[DFT-PBEsol] MgHg3ZnTe5 [R3m]: heat of formation = -0.3 eV atom⁻¹
[DFT (r2SCAN)] CdZn3Se4 [Pmm2]: heat of formation = -0.8 eV atom⁻¹
[DFT (r2SCAN)] KMg₄As₃ [R3̄m]: heat of formation = -0.8 eV atom⁻¹
[hybrid DFT (HSE06)] La₂NiC₂ [I4/mmm]: heat of formation = 0.0 eV atom⁻¹
[hybrid DFT (HSE06)] Nb₃Au₂ [I4/mmm]: heat of formation = -0.2 eV atom⁻¹
[r2SCAN+D3(BJ)] Ca2Cu2BiAs [P-6m2]: heat of formation = -0.7 eV atom⁻¹
[hybrid DFT (HSE06)] Cu₃ZnGa₂ [P4/mmm]: heat of formation = -0.1 eV atom⁻¹
[hybrid DFT (HSE06)] TiMoCu₂Ge₄ [P4mm] (remark: doubtful: it includes the strain energy of another functional's geometry): heat of formation = -0.2 eV atom⁻¹